Zr$_3$CN (R-3) was studied in SevenNet-l3i5 (machine-learned potential), where its compression modulus equals 182 GPa.
Within PBEsol, VGeAs (I4mm) is found to have a compression modulus of 140 GPa.
Y6Sb3AsSe2 (C2) was studied in PET-OMat-S (machine-learned potential), where its compression modulus equals 65 GPa.
Ti$_3$MoRu$_4$ (Pmmm) was studied in PET-MAD-S 1.6 (machine-learned potential), where its compression modulus equals 172 GPa.
Li2AlGaSe4 (I-4) was studied in PET-OMAD-S (machine-learned potential), where its compression modulus equals 38 GPa.
Within PBEsol, MoAl5 (Amm2) is found to have a compression modulus of 118 GPa.
Ta$_5$Zr (Cmmm) was studied in HSE06, where its compression modulus equals 175 GPa.
CoAuBi$_3$ (P2$_1$/m) was studied in PET-OMat-S (machine-learned potential), where its compression modulus equals 46 GPa.
Au3Cu2In (P-6m2) was studied in PBEsol, where its compression modulus equals 138 GPa.
Within LDA, NiCu$_2$Al (P4/mmm) is found to have a compression modulus of 189 GPa.
Within LDA, NiAlP (F-43m) is found to have a compression modulus of 157 GPa.
Within Stillinger-Weber (force field), ordered ZnS$_{0.2}$Te$_{0.8}$ (R3m) is found to have a compression modulus of 69 GPa.
Within rVV10, Tl$_4$H$_4$TeSe$_3$ (P1) is found to have a compression modulus of 11 GPa.
Within PET-MAD-S 1.6 (machine-learned potential), PbZn4S3Se2 (C2/m) is found to have a compression modulus of 57 GPa.
Sn$_5$S$_2$Se$_2$Te (R3m) was studied in PET-OMat-S (machine-learned potential), where its compression modulus equals 33 GPa.
Within PBEsol, PbSn4Se5 (C2/m) is found to have a compression modulus of 55 GPa.